First-principles data

Task: estimate the HISS result for a Si dangling bond back-bonded to three O atoms near the SiO2/Si(110) interface (4.3 Å into the amorphous SiO2 from interface 2, total charge 0, reaction: Si• + H2 → Si-H + H) (remark: one path at one site in one model; the reactants have a lower arrangement; the same calculation in HSE06 missed its lab check).
Answer: energy change from the isolated neutral dangling bond and gaseous H2 to the initial state 0.34 eV

Q: What does r²SCAN+rVV10 give for a free-standing HfO2 slab (parent phase: tetragonal P42/nmc, orientation: (001), cation layers: 6) (indexed on a 3.6 × 3.6 × 5.2 Å cell, with 2 × (O replaced by NH) on each face per 25 Å² cell) (remark: the same calculation in HSE06 missed its lab check; it may have no barrier to the lower form; sensitive to the arrangement of H; only metastable; the k-mesh can miss a band edge)?
A: The bulk-referenced ionization potential (average of the two surfaces) is 6.45 eV.

Task: estimate the r²SCAN+rVV10 result for the reaction Si-H* + Si2Cl6 → Si-Cl* + SiH(SiCl3)Cl2 (ligand's swap with surface hydrogen; SiCl3 = trichlorosilyl) on (2×1) dimer reconstruction of silicon (100) bearing one chemisorbed hydrogen atom on each dimer atom (1.18 nm² cell) (remark: not checked against measurements).
Answer: pre-reaction adsorption energy (negative = energetically favorable) -0.50 eV, reaction energy from separated reactants to separated products 0.03 eV, energy of the adsorbed products relative to the separated reactants, prior to desorption -0.37 eV and desorption energy of the gas-phase product 0.41 eV

Task: estimate the r²SCAN on HSE06 geometries result for substitutional titanium on the zirconium site in monoclinic ZrO2 (charge +2, spin 1, about C1 symmetry, nucleus: Ti with 7 O at 1.89 to 2.17 Å, part of the defect, 2.11 Å from the atom with the most spin) (remark: a lower, rearranged state exists).
Answer: integrated spin magnetization in the atom's Voronoi volume -0.057 electrons

Task: estimate the a collision-limit estimate on PBE0-D3(BJ) result for the gas-phase reaction BFCl2 → BCl2 + F (remark: not checked against measurements).
Answer: maximum possible log10 k∞ at 200 °C, k∞ in s⁻¹ -56.6, maximum possible log10 k∞ at 300 °C, k∞ in s⁻¹ -43.7 and maximum possible log10 k∞ at 400 °C, k∞ in s⁻¹ -34.7

Task: estimate the DFT (r2SCAN) result for a free-standing 0.2 nm thick (110) film of NiAl in Pm-3m (1 atomic layer).
Answer: density of states at the Fermi level 0.493 states/(eV atom)

Task: estimate the transition-state theory on r²SCAN+rVV10 result for the reaction [C4H7O]* + Ru(EtCp)2 → EtCp* + [C4H7O]Ru(EtCp)* (Ru(EtCp)2 = bis(ethylcyclopentadienyl)ruthenium) at a full inhibitor layer of butanal (bound by butanal → C4H7O* + ½ H2; 6.1 per nm²), less one molecule per cell, on bare Co(0001) slab (1.47 nm² cell, gas at 10 Pa) (remark: not checked against measurements; a structure isn't fully relaxed; from a constrained structure, not a true saddle; the reference layer relaxed to a lower form; with estimated vibrations).
Answer: lg(A/s⁻¹) for the forward reaction of the adsorbed reactant, T = 250 °C 13.1 and log10(k/s⁻¹) from the adsorbed state at 250 °C -45.0

Q: What does ωB97X-D3(BJ) give for the gas-phase reaction Ru(C2H5)Cp(CO)2 + SiH(NH2)3 → RuHCp(CO)2 + Si(NH2)3(CH2CH3) (second reactant: a molecular model of a hydride on nitride; surface modeled: silicon nitride)?
A: The reacting Ru-C bond length in reactant 1 is 2.13 Å, the Mayer bond order in reactant 1 of the Ru–C bond involved in the reaction is 0.91, the q_Hirshfeld(Ru) in the first reactant is 0.33 e, the r(Si-H) for the reacting bond of reactant 2 is 1.49 Å, the Mayer's bond order for the reacting silicon-hydrogen bond in the second-listed reactant is 0.95 and the Hirshfeld charge at the Si center of the second reactant is 0.42 e.